DFT results

crystal	symmetry	system	theory	result
Ta<sub>2</sub>Sn<sub>3</sub>Se<sub>10</sub>	P-1	neutral V<sub>Ta</sub> center, 30-atom supercell, elemental reference states	r²SCAN+D3(BJ)	defect formation enthalpy ΔH<sub>f</sub> 3.9 eV
Se	-	(001) thin film, approximately 11 Å thick, with S on the outermost Se sites	r²SCAN+D3(BJ)	workfunction 4.8 eV